With HSE06 (on a learned potential's structures, which DFT didn't relax again where its forces were small, with any size correction from that potential's own relaxations, and in HSE06's lattice), we obtain for ZnGaAlO$_{4}$ (#74) a migration barrier for interstitial Cu along the easiest path, by HSE06 of 0.441 eV.
With HSE06 with spin-orbit coupling where it matters, at 300 K, we obtain for Cu2CdSnSe2S2 (C2) a density-of-states mass of the holes in HSE06 of 1.03 mₑ.
Calculations on the (10$\bar{1}$1) surface plane of Zr$_{5}$Si$_{3}$B (#193) with r²SCAN yield a surface energy of 2.10 J/m2.
Calculations on the (111) surface plane of VCuAl$_{2}$ (#123) with r2SCAN+rVV10 yield a work function of 4.64 eV.
Calculations on the (221) surface plane of Hf$_{3}$Ge$_{2}$ (#127) with PBEsol yield a surface energy of 2.04 J/m2.
With r²SCAN, we obtain for brannerite-type MgV2O6 (C2/m) a formation energy of -2.66 eV/atom. In experiments on it, the formation enthalpy is -526.19 kcal/mol (298 K).
Calculations on the (0001) surface plane of Zr$_{2}$Ir$_{3}$In$_{2}$ (#166) with r²SCAN yield a surface energy of 0.81 J/m2.
With r²SCAN, we obtain for MnNiRhSn (#216) a formation energy of -0.37 eV/atom.